Simulation summary

## hexagonal Ba2NiCuSb2 (space group P-6m2)
r2SCAN+rVV10 results
wavelength (dip in reflectance): 480 nm
reflectance (dip in reflectance): 24 %

## orthorhombic Co2NiGa8 (space group Cmmm)
r2SCAN results
wavelength (dip in reflectance): 560 nm
reflectance (dip in reflectance): 44 %

## SrPtAl3 (space group Pnma)
r2SCAN results
wavelength (dip in reflectance): 440 nm
reflectance (dip in reflectance): 47 %

## Sn4SbSeS2 (space group P2/m)
r2SCAN+rVV10 results
wavelength (dip in reflectance): 480 nm
reflectance (dip in reflectance): 61 %

## D019 WIr3
r2SCAN results
wavelength (dip in reflectance): 610 nm
reflectance (dip in reflectance): 54 %

## tetragonal Ru2HfAl (space group P4/mmm)
r2SCAN results
wavelength (dip in reflectance): 660 nm
reflectance (dip in reflectance): 35 %

## monoclinic Sc6GeP2Te3 (space group C2/m)
r2SCAN results
wavelength (dip in reflectance): 450 nm
reflectance (dip in reflectance): 35 %

## La6Mg23Ru (space group Fm-3m)
r2SCAN results
wavelength (dip in reflectance): 430 nm
reflectance (dip in reflectance): 62 %

## tetragonal ordered Mg0.5Zn0.5Hf2 (space group P4/mmm)
r2SCAN results
wavelength (dip in reflectance): 480 nm
reflectance (dip in reflectance): 50 %

## tetragonal TiNiPdCu (space group I-4m2)
r2SCAN results
wavelength (dip in reflectance): 410 nm
reflectance (dip in reflectance): 54 %

## ScCu2Ga2 (space group Immm)
r2SCAN results
wavelength (dip in reflectance): 420 nm
reflectance (dip in reflectance): 43 %

## tetragonal MgIr2Al (space group P4/mmm)
r2SCAN results
wavelength (dip in reflectance): 680 nm
reflectance (dip in reflectance): 40 %

## tetragonal ordered LaNi2Sb1.5P0.5 (space group P-4m2)
r2SCAN results
wavelength (dip in reflectance): 390 nm
reflectance (dip in reflectance): 38 %

## orthorhombic Sr3Ni2P3 (space group Cmcm)
r2SCAN results
wavelength (dip in reflectance): 560 nm
reflectance (dip in reflectance): 37 %

## MgHf4In5 (space group P4/mmm)
r2SCAN results
wavelength (dip in reflectance): 490 nm
reflectance (dip in reflectance): 51 %

## hexagonal Ba4Zn3Si5 (space group P-6m2)
r2SCAN results
wavelength (dip in reflectance): 390 nm
reflectance (dip in reflectance): 33 %